Task: estimate the r2SCAN+rVV10 result for a wurtzite Al₀.₆₇Sc₀.₃₃N(0001) film sandwiched between two Mo(110) electrodes under short-circuit boundary conditions (8 cation planes thick, ordered alloy with zigzag chains of the rarer cation, bcc Mo strained to fit the film, single domain, with Ti in place of the metal of the electrode's first plane at its top interface, polarized toward the top interface, planes counted from the interface that the polarization points away from) (remark: not checked against measurements; an interface reacted).
Answer: out-of-plane polar offset Δz(cation–anion) at cation plane 1 0.53 Å, out-of-plane polar offset Δz(cation–anion) at cation plane 2 0.49 Å, out-of-plane polar offset Δz(cation–anion) at cation plane 3 0.50 Å, out-of-plane polar offset Δz(cation–anion) at cation plane 4 0.50 Å, out-of-plane polar offset Δz(cation–anion) at cation plane 5 0.50 Å and out-of-plane polar offset Δz(cation–anion) at cation plane 6 0.51 Å

Task: estimate the RPBE//rev-vdW-DF2 result for H atom transfer from adsorbed CH₃CCH₃ to the Al-terminated Ni₂Al₃(10-11) surface, leaving CH₃CCH₂*.
Answer: forward barrier E_a,fwd, referenced to the adsorbed reactant 1.17 eV